DFT results

crystal	space group	system	functional	remark	result	experimental value
Ni-Cu-In compound Ni₂CuIn	Pmmm	-	SevenNet-0 (machine-learned potential)	without LO-TO splitting	highest-frequency Γ mode without LO–TO splitting 228 cm^-1	-
titanium indium oxide Ti₆In₂O	P-3m1	-	MACE-MPA-0 (machine-learned potential)	-	V/N 16 Å^3/atom	-
tetragonal YNbO₄	-	uniaxially strained by +1.5% along [001]	HSE	-	calculated band gap 5.5 eV	unstrained YNbO4 (C2/c): optical gap 4.3 eV (luminescence excitation spectrum)
SrCaTe2	R-3m	-	PET-MAD-S 1.6+D3(BJ) (machine-learned potential)	-	energy difference ΔE with respect to the P4/mmm phase -13.58 meV/atom	-
Al₅As₄Sb	I-4	-	GGA-PBEsol	-	elastic modulus C13 51.22 GPa; elastic modulus C33 101.3 GPa; elastic modulus C44 47.72 GPa; polycrystalline Poisson's ratio ν (Hill average) 0.270; calculated Vickers hardness (empirical relation) 5.556 GPa; longitudinal sound speed in the polycrystalline material 5.520 km/s	-
antifluorite Mg₂C	-	+2.25% equibiaxial strain in (110)	r²SCAN	-	strain energy per atom 9.253 meV/atom; average of the two in-plane principal stresses (tension taken as positive) 4.736 GPa	-
Lu2BiSbO8	C2	-	SevenNet-l3i5 (machine-learned potential)	-	Voigt–Reuss–Hill shear modulus 60.35 GPa; polycrystalline Young's modulus (Hill) 157.1 GPa; highest phonon frequency at q = 0 for the cell used in the calculation 672.4 cm^-1; energy relative to the composition-weighted average of LuBiO₄ and LuSbO₄ in their C2/c forms 10.69 meV/atom; polycrystalline Poisson's ratio ν (Hill average) 0.302; longitudinal sound speed in the polycrystalline material 4.893 km/s	-
Sr-Pt-Al compound Sr₂Pt₂Al	Immm	lattice parameters set to Sr₂Pt₂Sn values	r²SCAN	-	total EPC strength λ 0.333; 300 K electron mean free path 10.64 nm	-
Li₂Ca₂Br₅Cl	P1	-	r²SCAN	-	calculated band gap 5.6 eV	-
molybdenum sulfide MoS₃	P4/ncc	-	rev-vdW-DF2	-	ΔE_f -0.5 eV/atom	MoS3 (phase not stated): formation enthalpy -61.2 kcal/mol (298 K)
Ge₄SF₆	R3	-	rVV10	-	lowest optical-branch frequency at the BZ center (negative for an imaginary mode) 64.16 cm^-1	-
Cd-Rh-Al compound CdRh₂Al	Fm-3m	lattice parameters set to CdRh₂In values	HISS	-	lowest optical-branch frequency at the BZ center (negative for an imaginary mode) 154.7 cm^-1	-